PrRh3C (Pm-3m) by DFT (r2SCAN) → g(EF) 0.14 per eV per atom
Co2Ni5Pd4 (C2/m) by DFT (r2SCAN) → magnetic moment 0.83 μ_B/atom
Pu5Os3 (I4/mcm) by DFT (r2SCAN) → g(EF) 1.59 per eV per atom
RbCeF5 (C2/c) by DFT (r2SCAN) → electron effective mass me* at 4° from c 19 m0
NbNi4Al (C2/m) by DFT (r2SCAN) → wavelength of the reflectance dip 670 nm, reflectivity at the dip wavelength 46 %
MnCu3Au3 (P63/m) by DFT (r2SCAN) → cell volume per atom 14.8 Å³ per atom
Ba2Ag2In3 (C2/m) by DFT (r2SCAN) → mean Bader atomic volume of barium 30.7 Å^3, mean Bader atomic volume of silver 26.6 Å^3, mean Bader atomic volume of indium 30.9 Å^3
V5O4(BO3)2 (P21212) by r2SCAN+U → electron DOS effective mass 8.0 m0, conduction-band effective DOS at 300 K 5.6e+20 cm⁻³, E(next same-spin CB) − E(lowest CB) 0.00 eV, valence-band density-of-states effective mass 19 m0, effective valence band density of states (300 K) 2.2e+21 cm⁻³, splitting between the top valence band and the next same-spin band 0.00 eV
SrCaSb (I4/mmm) by r2SCAN+rVV10 → in-plane (ab) hole effective mass 1.9 m0, effective hole mass along the crystallographic c axis 3.0 m0
SrRhCu (C2/m) by DFT (r2SCAN) → g(EF) 0.56 per eV per atom
Cs2Hg3Sn2S8 (P-1) by r2SCAN+rVV10 → EFG Vzz (Cs) -2.26 ×10²¹ V/m², asymmetry parameter η of the Cs EFG tensor 0.24, absolute value of the nuclear quadrupole coupling constant of cesium 0.188 MHz, frequency of the uppermost Cs NQR line 0.040 MHz, EFG Vzz (Sn) 4.85 ×10²¹ V/m², asymmetry parameter η of the Sn EFG tensor 0.76
Fr2LiEuI6 (Fm-3m) by r2SCAN+U → ⟨μ_spin(Eu)⟩ including induced moments 6.07 Bohr magnetons
ZrNi8Zn3 (P3m1) by DFT (r2SCAN) → μ_Zr -0.06 Bohr magnetons
Ba2MnS3F2 (Pnma) by r2SCAN shifted to the HSE06 gap → refractive index at 589 nm for light polarized along a 0.81, nb(589 nm) 2.60, index of refraction along c at a wavelength of 589 nm 1.80
Hf2FeCo2IrAl2 (P-4m2) by DFT (r2SCAN) → absolute local spin moment on Fe including SOC 1.10 Bohr magnetons
CaRuAl4Si2 (P4/mmm) by DFT (r2SCAN) → g(EF) 0.25 per eV per atom